DFT results

| crystal | space group | case | method | result |
|---|---|---|---|---|
| orthorhombic FeCoB2 | Amm2, orthorhombic | - | GGA-PBE | maximum distance from B to its first-shell neighbors 1.836 Å |
| orthorhombic MoFe2B4 | Immm, orthorhombic | -1% uniaxial strain along [010] | GGA-PBEsol | maximum distance from B to its first-shell neighbors 2.057 Å; mean strain normal to the load axis 0.348 % |
| orthorhombic Cr3B4 | Immm, orthorhombic | - | GGA-PBEsol | maximum distance from B to its first-shell neighbors 1.746 Å |
| monoclinic AlBN2 | Cm, monoclinic | at 4 GPa | rev-vdW-DF2 | maximum distance from B to its first-shell neighbors 1.529 Å; ΔV/V_0 -4.609 % |
| orthorhombic GaB2As3 | Imm2, orthorhombic | +0.5% biaxial strain in the (001) plane | GGA-PBE | maximum distance from B to its first-shell neighbors 2.156 Å; ε_⊥ (normal to the (001) plane) -0.303 % |
| orthorhombic AlB3N4 | Imm2, orthorhombic | at 2 GPa | PBE+D3(BJ) | maximum distance from B to its first-shell neighbors 1.565 Å; ΔV/V_0 -5.487 % |
| orthorhombic FeNiB2 | Pmn21, orthorhombic | - | LDA | maximum distance from B to its first-shell neighbors 2.156 Å |
| FeB4 | Pnnm | -3% biaxial strain in the (010) plane | GGA-PBEsol | maximum distance from B to its first-shell neighbors 2.079 Å; ε_⊥ (normal to the (010) plane) 1.482 % |
| GaAl2BN4 | Pmm2 | at 4 GPa | rev-vdW-DF2 | maximum distance from B to its first-shell neighbors 1.470 Å; ΔV/V_0 -10.25 % |
| orthorhombic Fe3NiB4 | Pmn21, orthorhombic | +1.5% biaxial strain in the (100) plane | GGA-PBEsol | maximum distance from B to its first-shell neighbors 1.790 Å; ε_⊥ (normal to the (100) plane) -1.459 % |
| monoclinic Sc4InB2N7 | Cm, monoclinic | -0.5% biaxial strain in the (001) plane | GGA-PBE | maximum distance from B to its first-shell neighbors 1.420 Å; ε_⊥ (normal to the (001) plane) 0.441 % |
| orthorhombic In2BSbAs2 | Imm2, orthorhombic | - | GGA-PBEsol | maximum distance from B to its first-shell neighbors 2.076 Å |
| AlB2N3 | C2/m | at 2 GPa | r2SCAN+rVV10 | maximum distance from B to its first-shell neighbors 1.513 Å; ΔV/V_0 -4.555 % |
| orthorhombic NiB | Cmcm, orthorhombic | +1.5% uniaxial strain along [001] | GGA-PBEsol | maximum distance from B to its first-shell neighbors 1.803 Å; mean strain normal to the load axis -0.511 % |
| orthorhombic V3B4 | Immm, orthorhombic | - | r²SCAN | maximum distance from B to its first-shell neighbors 1.756 Å |
| monoclinic AlBP2 | C2/m, monoclinic | at 4 GPa | rev-vdW-DF2 | maximum distance from B to its first-shell neighbors 2.166 Å; ΔV/V_0 -3.610 % |
| HfTiB2 | P21/m | -0.5% biaxial strain in the (001) plane | GGA-PBE | maximum distance from B to its first-shell neighbors 1.848 Å; ε_⊥ (normal to the (001) plane) 0.262 % |
| orthorhombic Os2B3C | Pmn21, orthorhombic | - | GGA-PBE | maximum distance from B to its first-shell neighbors 1.897 Å |
| orthorhombic AlB2P3 | Cmcm, orthorhombic | at 1 GPa | rev-vdW-DF2 | maximum distance from B to its first-shell neighbors 1.910 Å; ΔV/V_0 -3.608 % |
| β-MnB | - | at 3 GPa | GGA-PBEsol | maximum distance from B to its first-shell neighbors 1.794 Å; ΔV/V_0 -1.056 % |
| orthorhombic TaMnB2 | Amm2, orthorhombic | +1.5% biaxial strain in the (010) plane | GGA-PBEsol | maximum distance from B to its first-shell neighbors 1.816 Å; ε_⊥ (normal to the (010) plane) -1.109 % |
| monoclinic Ni4B3 | - | -3% biaxial strain in the (100) plane | GGA-PBE | maximum distance from B to its first-shell neighbors 2.160 Å; ε_⊥ (normal to the (100) plane) 2.455 % |
| kotoite (Mg3B2O6) | - | -4.5% biaxial strain in the (010) plane | GGA-PBEsol | maximum distance from B to its first-shell neighbors 1.385 Å; ε_⊥ (normal to the (010) plane) 3.142 % |
| B4N3As | Pmm2 | - | GGA-PBEsol | maximum distance from B to its first-shell neighbors 1.678 Å |